Computed values

Calculations on a (10-10) slab of Ni3V (thickness ~8 Å, Cu replacing the outermost Ni atoms) with HSE yield a calculated band gap of 0.00 eV.

With HSE, we obtain for Ag2CdSiSe2Te2 (Fmm2) a calculated band gap of 0.89 eV.

With r²SCAN, we obtain for BiPdAs (P2_13) a calculated band gap of 0.00 eV.

With HSE, we obtain for the In3Pt2Ca3(10-10) surface (P-62m) (12.7 Å thick film) a calculated band gap of 0.00 eV.

Calculations on Pt3Ge (C2/m) with r²SCAN yield a calculated band gap of 0.00 eV.

With rev-vdW-DF2, we obtain for the barium thioaluminate(100) surface (P4/nbm) (3.8 Å thick film) a calculated band gap of 2.71 eV. In the lab, bulk BaAl2S4 (cubic, Pa-3) shows a band gap of 4.1 eV.

Calculations on the ordered GaP0.8Sb0.2(010) surface (Cm) (5.9 Å thick film) with HSE yield a calculated band gap of 0.90 eV.

Calculations on chalcopyrite-ordered In0.5Ga0.5As with HSE yield a calculated band gap of 0.74 eV. As measured, In0.5Ga0.5As (alloy, F-43m) has a band gap of 0.75 eV.

Calculations on the AuIrLa3(100) surface (Cmcm) (8.3 Å thick film) with HSEsol yield a calculated band gap of 0.00 eV.

With HISS, we obtain for Sn2Rh2Sr (I4/mmm) a calculated band gap of 0.00 eV.

Calculations on Ge2BiSbTe6 (Cm) with HSE yield a calculated band gap of 0.00 eV.

Calculations on the Bi2GaZr6(10-10) surface (P-62m) (19.9 Å thick film) with HSE yield a calculated band gap of 0.00 eV.

Calculations on Hf2ZrIn3 (Cmmm) with r²SCAN yield a calculated band gap of 0.00 eV.

With evGW0@PBEsol, we obtain for ordered Zn0.25Mg0.75S (Fmm2) a calculated band gap of 4.74 eV.

Calculations on the AlIrMn2(110) surface (F-43m) (6.2 Å thick film) with HSE yield a calculated band gap of 0.00 eV.

With PBEsol+DMFT, we obtain for ordered Ta0.5Nb0.5B (P4/mmm) a calculated band gap of 0.00 eV.

With r²SCAN, we obtain for the (010) surface of Be2ZnSe3 (Cc) (16.9 Å film) a calculated band gap of 2.94 eV.

Calculations on the NiNb5(100) surface (Cmmm) (9.1 Å thick film) with r²SCAN yield a calculated band gap of 0.00 eV.

Calculations on the In3Ag8(110) surface (C2/m) (11.2 Å thick film) with HSE yield a calculated band gap of 0.00 eV.

Calculations on the AlIn2P3(010) surface (Cm) (18.3 Å thick film) with HSE12 yield a calculated band gap of 2.01 eV.

With HSE, we obtain for CdHgO2 (C2/m) a calculated band gap of 1.81 eV.

Calculations on Sc4AsS3 (I4/mmm) with WC yield a calculated band gap of 0.00 eV.

Calculations on the AuRhMg2(110) surface (Fm-3m) (4.5 Å thick film) with HSE yield a calculated band gap of 0.00 eV.

Calculations on the Hf4SbAs2P(11-20) surface (P-6m2) (3.8 Å thick film) with GGA-PBEsol yield a calculated band gap of 0.00 eV.